Computed values

With transition-state theory on rev-vdW-DF2//r2SCAN+rVV10, we obtain for the reaction [C6H5S]* + Ru(tmm)(CO)3 → [C6H5S]Ru(tmm)(CO)2* + CO (Ru(tmm)(CO)3 = tricarbonyl(trimethylenemethane)ruthenium) at a full inhibitor layer of benzenethiol (bound by PhSH → C6H5S* + ½ H2; 5.4 per nm²), less one molecule per cell, on bare Cu(111) (1.48 nm² cell, gas at 10 Pa) (remark: not checked against measurements; a lower path may exist; from a constrained structure, not a true saddle; the final products' energy is unknown; with estimated vibrations) a log10(r_net / s⁻¹) per site at 150 °C, competing reactions neglected of -53.9, a log10(r_net / s⁻¹) per site at 250 °C, competing reactions neglected of -43.8 and a log10(r_net / s⁻¹) per site at 350 °C, competing reactions neglected of -36.9.

Calculations on the reaction O-H* + HfCpCl3 → O-Hf(C5H5)Cl2* + HCl (HfCpCl3 = trichloro(cyclopentadienyl)hafnium) at a full inhibitor layer of butanethiol (bound by BuSH + OH* → C4H9S* + H2O; 3.3 per nm²), less one molecule per cell, on amorphous HfO2 with 6.7×10¹⁴ OH/cm² (1.19 nm² supercell, gas pressure 10 Pa) with transition-state theory on ωB97M-V//r2SCAN+rVV10 (remark: not checked against measurements; one patch of a glass that a learned potential made; with estimated vibrations) yield a log10(r_net / s⁻¹) per site at 150 °C, competing reactions neglected of 0.9, a log10(r_net / s⁻¹) per site at 250 °C, competing reactions neglected of 3.2 and a log10(r_net / s⁻¹) per site at 350 °C, competing reactions neglected of 3.7.

With transition-state theory on r2SCAN+rVV10, we obtain for the reaction Cu(dmap)2 → Cu(dmap)* + dmap* (Cu(dmap)2 = bis(1-dimethylamino-2-propoxo)copper) on bare TiN(100) (1.78 nm² cell, gas at 10 Pa) (remark: this method missed its lab check on sticking probabilities; a higher saddle may lie on the way; a lower path may exist; a structure isn't fully relaxed; the adsorbed molecule has a nearly broken bond; the product can fall back, so it assumes a further step that takes 1 s) a log10(r_net / s⁻¹) per site at 150 °C, competing reactions neglected of -3.0, a log10(r_net / s⁻¹) per site at 250 °C, competing reactions neglected of -2.4, a log10(r_net / s⁻¹) per site at 350 °C, competing reactions neglected of -2.0 and a log10(r_net / s⁻¹) per site at 450 °C, competing reactions neglected of -1.7.

With transition-state theory on optB88-vdW//r2SCAN+rVV10, we obtain for the reaction [C11H26NSi]* + HfCp(NMe2)3 → NMe2* + [C11H26NSi]Hf(C5H5)(NMe2)2* (HfCp(NMe2)3 = (cyclopentadienyl)tris(dimethylamido)hafnium) at a full inhibitor layer of (dimethylamino)dimethyl(octyl)silane (bound by SiMe2(nOct)(NMe2) → SiC11H26N* + CH3*; 1.3 per nm²) on bare W(110) (1.48 nm² cell, gas at 10 Pa) (remark: not checked against measurements; from a constrained structure, not a true saddle; the final products' energy is unknown; with estimated vibrations) a log10(r_net / s⁻¹) per site at 150 °C, competing reactions neglected of -48.8, a log10(r_net / s⁻¹) per site at 250 °C, competing reactions neglected of -40.9 and a log10(r_net / s⁻¹) per site at 350 °C, competing reactions neglected of -35.4.

Calculations on the reaction MoO2Cl2 → MoOCl2* + O* at a full inhibitor layer of aniline (bound by aniline → C6H6N* + ½ H2; 3.3 per nm²) on bare ruthenium(10-10) (0.92 nm² supercell, gas pressure 10 Pa) with transition-state theory on rev-vdW-DF2//r2SCAN+rVV10 (remark: not checked against measurements; an unconfirmed saddle; its electronic state is in doubt; r2SCAN+rVV10's magnetism here may be an artefact; the inhibitors move aside, over an unknown barrier; the product can fall back, so it assumes a further step that takes 1 s; with estimated vibrations) yield a log10(r_net / s⁻¹) per site at 250 °C, competing reactions neglected of -1.6, a log10(r_net / s⁻¹) per site at 400 °C, competing reactions neglected of -4.3 and a log10(r_net / s⁻¹) per site at 550 °C, competing reactions neglected of -5.9.

With transition-state theory on r2SCAN+rVV10, we obtain for the reaction F* + MoOCl4 → MoOFCl4* (bound by one of its O in the place of that F) on a-SiO2 with 4.1 F/nm² (1.45 nm² supercell, gas pressure 10 Pa) (remark: this method missed its lab check on sticking probabilities; one patch of a glass that a learned potential made; the product can fall back, so it assumes a further step that takes 1 s; the slab has a lower form; with estimated vibrations) a log10(r_net / s⁻¹) per site at 150 °C, competing reactions neglected of -15.6, a log10(r_net / s⁻¹) per site at 250 °C, competing reactions neglected of -15.3, a log10(r_net / s⁻¹) per site at 350 °C, competing reactions neglected of -15.1 and a log10(r_net / s⁻¹) per site at 450 °C, competing reactions neglected of -14.9.

Calculations on the reaction N-H* + Hf(OtBu)4 → N-Hf(OtBu)3* + tBuOH (Hf(OtBu)4 = tetrakis(tert-butoxo)hafnium) on amorphous Si3N4 surface with 4.3 F atoms and 4.3 NH groups per nm² (1.16 nm² supercell, gas pressure 10 Pa) with transition-state theory on rev-vdW-DF2//r2SCAN+rVV10 (remark: this method missed its lab check on sticking probabilities; crowded by its periodic images; its edge-sharing tetrahedra may be unusually reactive; one patch of a glass that a learned potential made; the slab has a lower form) yield a log10(r_net / s⁻¹) per site at 150 °C, competing reactions neglected of -1.5, a log10(r_net / s⁻¹) per site at 250 °C, competing reactions neglected of -2.3, a log10(r_net / s⁻¹) per site at 350 °C, competing reactions neglected of -2.8 and a log10(r_net / s⁻¹) per site at 450 °C, competing reactions neglected of -3.1.